Simulation summary

1. Mg2CrMn3S8 (R-3m), As substituting for S (next to 1 Mg and 3 Mn), 1 in 16: r2SCAN-L (remark: doubtful: it includes the strain energy of another functional's geometry) substitution energy E_sub 1.3 eV
2. Mg2TiO4 (P4122), Bi substituting for Ti, 1 in 4: r2SCAN-L substitution energy E_sub 7.9 eV
3. SbTe5 (P2/m), P substituting for Sb, 1 in 4: MS-B86bl (remark: doubtful: it includes the strain energy of another functional's geometry) substitution energy E_sub 0.9 eV
4. tetragonal BiAgLa₂ (#123), Cu(Ag) defect, 1 of 8 replaced: MACE-MPA-0 (machine-learned potential) substitution energy E_sub 0.5 eV
5. monoclinic Ni₂ZrHf₂Si₃ (#12), Ag(Ni) defect (site 1 of 2), 1 of 12 replaced: r2SCAN+rVV10 substitution energy E_sub 2.0 eV
6. monoclinic GaIn₂PAs₂ (#6), S(As) defect (site 4 of 4), 1 of 8 replaced: r2SCAN meta-GGA (remark: doubtful) substitution energy E_sub -0.1 eV
7. tetragonal BiGaNi₅ (#123), In(Bi) defect, 1 of 4 replaced: DFT (PBEsol) substitution energy E_sub -0.2 eV
8. WMn4Ru (F-43m), Hf substituting for W, 1 in 4: MS1 (remark: doubtful: it includes the strain energy of another functional's geometry) substitution energy E_sub -0.5 eV
9. GaTi₂C MAX phase (#194), Ru(Ti) defect, 1 of 16 replaced: PET-OMat-S (machine-learned potential) substitution energy E_sub 1.3 eV
10. L12-ordered Pt₃Co, Al(Co) defect, 1 of 8 replaced: BEEF-vdW (remark: doubtful: it includes the strain energy of another functional's geometry) substitution energy E_sub -2.3 eV
11. rhombohedral Ga₂In₂N₃As (#160), Zn(In) defect (4-fold site), 1 of 8 replaced: DFT (PBEsol) (remark: doubtful) substitution energy E_sub -0.1 eV
12. tetragonal SnTl₂MgTe₄ (#121), Al(Sn) defect, 1 of 4 replaced: r2SCAN meta-GGA substitution energy E_sub -0.2 eV
13. Bi5SbS4Te5 (P3m1), As substituting for S (site 1 of 4), 1 in 12: DFT-LDA (remark: doubtful: it includes the strain energy of another functional's geometry) substitution energy E_sub 1.0 eV
14. Zr2TiNb3N6 (P3m1), B substituting for N (site 3 of 6), 1 in 24: DFT (PBEsol) substitution energy E_sub 2.7 eV
15. tetragonal Al₃Ga₂N₄P (#119), As(N) defect (next to 4 Al), 1 of 20 replaced: r2SCAN+D3(BJ)-ATM substitution energy E_sub 4.1 eV
16. orthorhombic IrCaSr₂ (#62), Fe(Ir) defect, 1 of 8 replaced: HSE06 hybrid DFT (remark: doubtful: the cell isn't fully relaxed) substitution energy E_sub 1.9 eV
17. trigonal Hg₂CdTe₃ (#156), Au(Hg) defect (site 3 of 4), 1 of 12 replaced: HSE06 hybrid DFT substitution energy E_sub 0.9 eV
18. hexagonal Ta₂CN (#187), Si(C) defect, 1 of 8 replaced: r2SCAN meta-GGA substitution energy E_sub 3.6 eV
19. Al₂ZnO₄ spinel, Pt(Zn) defect, 1 of 4 replaced: SevenNet-l3i5 (machine-learned potential) substitution energy E_sub 6.5 eV
20. hexagonal MoNb₂TaS₈ (#187), Sb(Ta) defect, 1 of 4 replaced: rVV10 substitution energy E_sub 4.4 eV
21. MgSc2Si2 (P4/mbm), Mn substituting for Sc, 1 in 12: mBEEF (remark: doubtful: it includes the strain energy of another functional's geometry) substitution energy E_sub 2.1 eV
22. Th3P4-type U₃Sb₄, Zr(U) defect, 1 of 12 replaced: PET-OMat-S (machine-learned potential) substitution energy E_sub -0.7 eV
23. wolframite-type ScNbO4 (P2/c), Ba substituting for Sc, 1 in 4: r2SCAN+D3(BJ) substitution energy E_sub 5.6 eV
24. tetragonal HfSrO₃, Ti(Hf) defect, 1 of 6 replaced: DFT (PBEsol) substitution energy E_sub 1.0 eV